At the DFT-PBEsol level, Ga2TeSe2 (P1) shows a formation energy of -0.45 eV atom⁻¹. At the DFT-r2SCAN level, Mn3PtN (P-4m2) shows a formation energy of -0.68 eV atom⁻¹. According to SevenNet-l3i5 (machine-learned potential), FeAlSe3 (Cmc21, orthorhombic) (remark: doubtful: it relaxed to a cell whose proportions differ from the given one's by over 8%) has a formation energy of -0.42 eV atom⁻¹. At the BLYP+D3 level, BaCaZnSe3 (Cm, monoclinic) (remark: doubtful: it includes the strain energy of another functional's geometry) shows a formation energy of -1.70 eV atom⁻¹. According to SevenNet-0 (machine-learned potential), NaClF (I4/mmm, tetragonal) has a formation energy of -1.75 eV atom⁻¹. At the RPA@r2SCAN level, CdI2-type SiS2 (P-3m1, trigonal) shows a formation energy of -0.79 eV atom⁻¹. When SiS2 (Ibam) is measured, the formation enthalpy is -250.6 kJ/mol (298 K). According to DFT-r2SCAN, Ba4PbO5 (I4) has a formation energy of -2.51 eV atom⁻¹. At the DFT-HSE06 level, Mg5HgSTe5 (Pmm2, orthorhombic) shows a formation energy of -0.96 eV atom⁻¹. According to WC, Na5InF8 (I-4, tetragonal) (remark: doubtful: it includes the strain energy of another functional's geometry) has a formation energy of -2.65 eV atom⁻¹. According to PET-OMat-S (machine-learned potential), Ca4NiAg3 (Pmm2, orthorhombic) has a formation energy of -0.26 eV atom⁻¹. At the HSE06+D3(BJ) level, C8H5FN2O6 (P-1, triclinic) (remark: doubtful: it includes the strain energy of another functional's geometry) shows a formation energy of -0.29 eV atom⁻¹. At the rev-vdW-DF2 level, TiSnPtS6 (P-31c) shows a formation energy of -0.75 eV atom⁻¹. At the SevenNet-0 (machine-learned potential) level, VSn2PtSe8 (P-3m1) (remark: doubtful: it includes the strain energy of another functional's geometry) shows a formation energy of -0.40 eV atom⁻¹. At the DFT-r2SCAN level, ZrCrNb2C4 (C2/m, monoclinic) (remark: doubtful: it includes the strain energy of another functional's geometry) shows a formation energy of -0.55 eV atom⁻¹. According to r2SCAN+SOC, AlMo (C2/m) has a formation energy of -0.17 eV atom⁻¹. According to TM, ZrWS3Se (Pm, monoclinic) (remark: doubtful: it includes the strain energy of another functional's geometry) has a formation energy of -0.98 eV atom⁻¹.